Calculated properties

We ran PBEsol ΔSCF on r2SCAN+rVV10 geometries on an N atom (in C2H6N; bonded to 2 C, and to 2 Ta of the surface) of the adsorbed product of the step Ti(NMe2)4 → Ti(NMe2)3* + NMe2* on clean (110) surface of tantalum (coverage 0.81 per nm²) (remark: its lab check passed, but had no case like this; the product may have lower forms) and found that its core-level N 1s binding energy (from the Fermi level, calibrated to one measured line) is 398.74 eV.
We ran HSE06 ΔSCF on r2SCAN+rVV10 geometries on an N atom (in C4H13N2OSn; bonded to 2 C and Sn) of the adsorbed product of the step O-Sn(NMe2)3* + H2O → O-Sn(NMe2)2(OH)* + HNMe2 (earlier: Sn(NMe2)4 binds at O-H and loses NMe2 as HNMe2) on hydroxylated (010) surface of β-Ga₂O₃ with OH densities of 5.8 nm⁻² (terminal) and 5.8 nm⁻² (bridging) (coverage 0.73 per nm²) (remark: its lab check passed, but had no case like this; the product may have lower forms) and found that its core-level N 1s binding energy (from the vacuum level of the adsorbate-free surface, calibrated to one measured line) is 403.21 eV.
We ran HSE06 ΔSCF on r2SCAN+rVV10 geometries on a surface N atom (bonded to 2 H and Hf, and to Sn of the adsorbate; 0.5 Å above the adsorbate-free surface's top heavy atom) beside reacted Sn(NMe2)4 (turned into C8H25N4Sn (with H from the slab, on Hf and N)) on amine-functionalized monoclinic HfO₂(001) bearing 3.8 bridging NH₂ and 3.8 bridging OH groups per square nanometer (coverage 0.95 per nm²) (remark: its lab check passed, but had no case like this; the surface is metastable, as it has a lower form; other products may be lower) and found that its core-level N 1s binding energy (from the vacuum level of the adsorbate-free surface, calibrated to one measured line) is 402.55 eV.
When a surface N atom (bonded to 2 Si, and to C of the adsorbate; 0.3 Å below the adsorbate-free surface's top heavy atom) beside reacted CHF3 (split into CHF (on N) and 2 × F (on Si)) on bare β-Si₃N₄ (0001) surface (coverage 0.67 per nm²) is calculated with HSE06 ΔSCF on r2SCAN+rVV10 geometries (remark: its lab check passed, but had no case like this; the surface is metastable, as it has a lower form; other products may be lower; less sure, as electrons probably drifted into a level that the hole pulls down), the core-level N 1s binding energy (from the vacuum level of the adsorbate-free surface, calibrated to one measured line) is 405.37 eV and the core-level N 1s binding-energy shift (relative to the substrate's own line) is 2.71 eV.
When an N atom (bonded to 2 C and Ta; one of 4 alike) of intact adsorbed Ta(NMe2)5 on fluorine-passivated Si(100)-2×1 surface with a single F on every dimer atom (coverage 0.85 per nm²) is calculated with PBEsol ΔSCF on r2SCAN+rVV10 geometries (remark: its lab check passed, but had no case like this; at best metastable, as a reacted form is lower), the core-level N 1s binding energy (from the vacuum level of the adsorbate-free surface, calibrated to one measured line) is 403.94 eV.
When an N atom (bonded to 2 N, and to Ti of the surface) of intact adsorbed benzotriazole on surface-hydroxylated anatase TiO₂(001) (4.7 OH_t/nm²) (coverage 0.78 per nm²) is calculated with HSE06 ΔSCF on r2SCAN+rVV10 geometries (remark: its lab check passed, but had no case like this; the real surface's full reconstruction is left out), the core-level N 1s binding energy (from the vacuum level of the adsorbate-free surface, calibrated to one measured line) is 406.57 eV.
We ran PBEsol ΔSCF on r2SCAN+rVV10 geometries on a surface N atom (bonded to 3 Al, and to Hf of the adsorbate; 0.2 Å above the adsorbate-free surface's top heavy atom) beside reacted Hf(NEtMe)4 (split into C9H24HfN3 (on Al and N) and C3H8N (on Al)) on clean AlN(101̄0) slab (coverage 0.59 per nm²) (remark: its lab check passed, but had no case like this; other products may be lower) and found that its core-level N 1s binding energy (from the vacuum level of the adsorbate-free surface, calibrated to one measured line) is 401.44 eV and its core-level N 1s binding-energy shift (relative to the substrate's own line) is 0.08 eV.
When an N atom (bonded to 2 C and As; one of 2 alike) of intact adsorbed As(NMe2)3 on clean (111) surface of copper (coverage 1.14 per nm²) is calculated with PBEsol ΔSCF on r2SCAN+rVV10 geometries (remark: its lab check passed, but had no case like this; the hole is probably overscreened in this small cell), the core-level N 1s binding energy (from the Fermi level, calibrated to one measured line) is 398.98 eV.
We ran r2SCAN ΔSCF on r2SCAN+rVV10 geometries on an N atom (in a molecule with no bond to the surface; bonded to 2 C and Si) of intact adsorbed SiMe3(NEt2) on Ru(0001), with a full layer of H in fcc hollows (coverage 0.99 per nm²) (remark: its lab check passed, but had no case like this; at best metastable, as a reacted form is lower; the hole is probably overscreened in this small cell) and found that its core-level N 1s binding energy (from the Fermi level, calibrated to one measured line) is 397.60 eV.
When an N atom (in C3H10NOSn; bonded to 2 C and Sn, and to Ga of the surface) of the adsorbed product of the step O-SnMe(NMe2)2* + H2O → O-SnMe(NMe2)(OH)* + HNMe2 (earlier: SnMe(NMe2)3 binds at O-H and loses NMe2 as HNMe2) on amorphous InGaZnO4 with 6.9 OH per nm² (coverage 0.86 per nm²) is calculated with HSE06 ΔSCF on r2SCAN+rVV10 geometries (remark: its lab check passed, but had no case like this; one small patch, and a learned potential made the glass; the surface is metastable, as it has a lower form; the product may have lower forms), the core-level N 1s binding energy (from the vacuum level of the adsorbate-free surface, calibrated to one measured line) is 404.04 eV.
We ran r2SCAN ΔSCF on r2SCAN+rVV10 geometries on an N atom (bonded to 2 C and Hf) of intact adsorbed HfCp(NMe2)3 on bare Ge(100), with buckled dimers (p(2×2)) (coverage 0.78 per nm²) (remark: its lab check passed, but had no case like this; partly dissociated, with a bond stretched by over 18%) and found that its core-level N 1s binding energy (from the vacuum level of the adsorbate-free surface, calibrated to one measured line) is 402.99 eV.
When a surface N atom (bonded to 2 H and 3 Ti; donating 2 H bonds to N; 0.2 Å above the adsorbate-free surface's top heavy atom) beside intact adsorbed CO on fully NH-covered TiN(111), with NH on the N sites that continue the bulk lattice (coverage 1.08 per nm²) is calculated with r2SCAN ΔSCF on r2SCAN+rVV10 geometries (remark: its lab check passed, but had no case like this; an idealized termination; a bond of the surface opens), the core-level N 1s binding energy (from the Fermi level, calibrated to one measured line) is 398.44 eV, the core-level N 1s binding-energy shift (relative to the substrate's own line) is 1.22 eV, the initial-state part of the N 1s shift (relative to the substrate's own line) is 0.00 eV and the final-state (screening) part of the N 1s shift (relative to the substrate's own line) is 1.22 eV.
When an N atom (in C6H18N3Ti; bonded to 2 C and Ti) of the adsorbed product of the step Ti(NMe2)4 → Ti(NMe2)3* + NMe2* on clean (111) surface of iridium (coverage 0.98 per nm²) is calculated with r2SCAN ΔSCF on r2SCAN+rVV10 geometries (remark: its lab check passed, but had no case like this; the product may have lower forms; the hole is probably overscreened in this small cell), the core-level N 1s binding energy (from the Fermi level, calibrated to one measured line) is 397.79 eV.
When an N atom (in F2N; bonded to 2 F, and to Ge of the surface) of reacted NF3 (split into F2N (on Ge) and F (on Si)) on (100) surface of Si₀.₅Ge₀.₅ with each dimer capped by OH at silicon and H at germanium, the groups alternating sides along the row (coverage 0.82 per nm²) is calculated with PBEsol ΔSCF on r2SCAN+rVV10 geometries (remark: one random arrangement of the alloy; other products may be lower; less sure, as electrons probably drifted into a level that the hole pulls down), the core-level N 1s binding energy (from the vacuum level of the adsorbate-free surface, calibrated to one measured line) is 406.27 eV.
We ran r2SCAN ΔSCF on r2SCAN+rVV10 geometries on a surface N atom (bonded to 3 Ga, and to Si of the adsorbate; level with the adsorbate-free surface's top heavy atom; one of 2 alike) beside reacted trisilylamine (split into H7NSi3 (on N) and 2 × H (on Ga)) on clean GaN(101̄0) slab (coverage 1.01 per nm²) (remark: its lab check passed, but had no case like this; other products may be lower) and found that its core-level N 1s binding energy (from the vacuum level of the adsorbate-free surface, calibrated to one measured line) is 402.46 eV, its core-level N 1s binding-energy shift (relative to the substrate's own line) is 0.67 eV, its initial-state part of the N 1s shift (relative to the substrate's own line) is 0.29 eV and its final-state (screening) part of the N 1s shift (relative to the substrate's own line) is 0.38 eV.
When an N atom (bonded to 3 C, and to Ta of the surface) of intact adsorbed NMe3 on distorted cubic TaN(100) without adsorbates (coverage 0.65 per nm²) is calculated with RPBE ΔSCF on r2SCAN+rVV10 geometries (remark: its lab check passed, but had no case like this; the thin slab distorts; the surface is metastable, as it has a lower form; the slab is probably too thin, so it may be 0.4 eV off; the hole is probably overscreened in this small cell), the core-level N 1s binding energy (from the Fermi level, calibrated to one measured line) is 401.47 eV and the core-level N 1s binding-energy shift (relative to the substrate's own line) is 3.02 eV.
When an N atom (bonded to 2 H and N, and to Zr of the surface; donating an H bond to O) of intact adsorbed N2H4 on bare monoclinic ZrO2(-111) (coverage 0.75 per nm²) is calculated with r2SCAN ΔSCF on r2SCAN+rVV10 geometries (remark: its lab check passed, but had no case like this), the core-level N 1s binding energy (from the vacuum level of the adsorbate-free surface, calibrated to one measured line) is 406.27 eV.